{"compound": "Bi2WO6", "space_group": "Aea2", "system": "-2% biaxial strain in the (100) plane", "method": "MACE-MPA-0 (machine-learned potential)", "strain energy per atom [meV per atom]": 4.967, "mean in-plane normal stress in the tension-positive convention [GPa]": -2.851}
{"compound": "Cr4BC", "space_group": "I422", "system": "+1.6% biaxial strain in the (001) plane", "method": "MACE-MPA-0 (machine-learned potential)", "strain energy per atom [meV per atom]": 9.688, "mean in-plane normal stress in the tension-positive convention [GPa]": 10.63}
{"compound": "Mo3S2Se4", "space_group": "Cm, no. 8", "system": "+2.25% biaxial strain in the (001) plane", "method": "PET-OMat-S+D3(BJ) (machine-learned potential)", "strain energy per atom [meV per atom]": 6.885, "mean in-plane normal stress in the tension-positive convention [GPa]": 2.437}
{"compound": "tetragonal TlInTe2", "space_group": "I4/mcm", "system": "-1% biaxial strain in the (100) plane", "method": "r2SCAN meta-GGA", "strain energy per atom [meV per atom]": 1.074, "mean in-plane normal stress in the tension-positive convention [GPa]": -0.499}
{"compound": "AlAs3Ga3P", "space_group": "Pmm2, no. 25", "system": "+1.5% uniaxial strain along [100]", "method": "GFN1-xTB (tight binding)", "strain energy per atom [meV per atom]": 1.235, "stress along the uniaxial loading direction (positive for tension) [GPa]": 1.174}
{"compound": "Ne", "space_group": "Im-3m, no. 229", "system": "+1% biaxial strain in the (001) plane", "method": "rVV10", "strain energy per atom [meV per atom]": -0.016, "mean in-plane normal stress in the tension-positive convention [GPa]": -0.007}
{"compound": "CaSn2Te3 (calcium tin telluride)", "space_group": "P-3m1, no. 164", "system": "+1% biaxial strain in the (0001) plane", "method": "PET-OMat-S (machine-learned potential)", "strain energy per atom [meV per atom]": 1.141, "mean in-plane normal stress in the tension-positive convention [GPa]": 0.547}
{"compound": "Ti4FeAu3 intermetallic", "space_group": "P4/mmm, no. 123", "system": "-1.5% biaxial strain in the (110) plane", "method": "SevenNet-0 (machine-learned potential)", "strain energy per atom [meV per atom]": 3.006, "mean in-plane normal stress in the tension-positive convention [GPa]": -2.039}